r2SCAN run on trigonal SiB6S4 (P-3m1, no. 164) finished: average volume per atom = 16 Å^3/atom
r2SCAN run on orthorhombic EuScF5 (Immm, no. 71) finished: density = 3.95 g/cm³, cohesion energy = 5.65 eV per atom
r2SCAN run on tetragonal AcPt2Pb2 (111) (P4/nmm, no. 129) (remark: perhaps lowered by a distortion) finished: surface energy = 0.7 J/m²
r2SCAN run on tetragonal PrPt3P (P4/nmm, no. 129) finished: average volume per atom = 18 Å^3/atom
Our DFT code (r2SCAN) run on CuGaS2 (dopant: Be, doping density: 10^20.25/cm³, growth: 950 °C at anion share 1 and Cu share 1) finished: log₁₀ of the solute saturation concentration in cm⁻³ = 21.06, μ − μ_sat = -0.258 eV
PBE run on SrLa2Au3Si3 (P-6m2), (10-13) surface finished: surface energy = 0.9 J/m²
r2SCAN run on orthorhombic Ca2ErCu3 (Amm2, no. 38) finished: density = 5.23 g/cm³, density of states at the Fermi level = 0.644 per eV per atom
r2SCAN+rVV10 run on hexagonal BaAuBi (0001) (P-6m2, no. 187) finished: WF = 1.5 eV
vdW-DF-cx run on monoclinic Na2SnO2 (C2/m, no. 12) finished: density = 3.93 g/cm³, E_hull (compound itself excluded from the hull) = 57 meV/atom
r2SCAN run on tetragonal MnCo4ZnGe2 (P4/mmm, no. 123) (remark: the magnetic order is undecided) finished: net spin moment = 0.8 μB per atom
VASP (PBEsol) run on WS2 doped to 10^19.5 cm⁻³ with niobium, grown at 1000 °C in 10^−3.5 bar of hydrogen with the anion chemical potential a fraction 0.75 of the way from the anion-poor to the anion-rich limit, and subsequently annealed at 425 °C (remark: hydrogen from H2 or its compound with the anion, whichever gives it the lower chemical potential; in holes, at the solubility limit) finished: log10 of the doping limit in cm⁻³ = 20.84
r2SCAN+rVV10 run on tetragonal TlH4F5 (I4_1/a, no. 88) finished: self-trapping energy E_ST of a hole = 1.70 eV, self-trapped hole (STH) level above E_v = 3.68 eV
vdW-DF-cx run on monoclinic SrNI (C2/m, no. 12) finished: density = 4.54 g/cm³, E_hull (compound itself excluded from the hull) = 90 meV/atom, density of states at the Fermi level = 0.35 per eV per atom
r2SCAN run on rhombohedral Al4C3 (R-3m) finished: net spin moment = 0.0 μB per atom
r2SCAN run on rhombohedral Sm3CF5 (R3m, no. 160) (remark: 4f levels left out) finished: calculated bandgap = 1.6 eV
r2SCAN run on inverse perovskite Sc3InN (111) finished: surface energy = 1.8 J/m²
GW (G₀W₀@r2SCAN) run on orthorhombic KCdF3 finished: calculated bandgap = 7.2 eV
r2SCAN run on hexagonal YAlO3 (P63/mmc), (10-10) surface finished: surface energy = 0.9 J/m²
Our DFT code (LDA) run on NbN-gated GaN with a 14-monolayer nitride barrier (layer sequence 9×Al, 1×In, 4×Al) and In in channel monolayer 3 at strain ε = −2% (remark: planes in order from the GaN) finished: n_s = 18.7 10¹²/cm², minimum intralayer buckling δ_min of the nitride planes = 0.57 Å, depth of the two-dimensional electron gas = 5.60 Å, energy difference between subbands = 1.06 eV
the study of adsorption in HSE06 (starting from r2SCAN's structures) run on X1-Tm2SiO5 (100) finished: OH adsorption energy (HSE06) = 2.08 eV
PBEsol run on Rh on 2-plane ZnSe on GaP(110) finished: midgap state density (log10) = 13.23 per eV and cm², separation work = 0.862 J/m²
NEVPT2 run on orthorhombic SrLaAlO4 (Cmcm, no. 63) finished: energy of the ⁴T2 crystal-field band of trivalent chromium = 2.40 eV, ⁴A2→⁴T1(F) transition energy of Cr³⁺ = 3.49 eV
VASP (LDA) run on Sn knocked out of AlSb at +1.5% strain finished: minimum kinetic energy an atom needs to be displaced from its lattice site = 8.11 eV, formation energy E_f of the Frenkel pair = 4.26 eV, barrier for return to the original site = 0.489 eV, relaxation volume of the defect pair = -6.39 Å^3
Our DFT code (PBE) run on TiC on 2.6 nm HfO2 and 0.4 nm SiO2, oxygen plane with 2 N finished: V_th = -0.377 V, log₁₀ of the leakage current density through the gate stack = -2.55 A/cm², EWF = 3.82 eV, separation work = 6.01 J/m²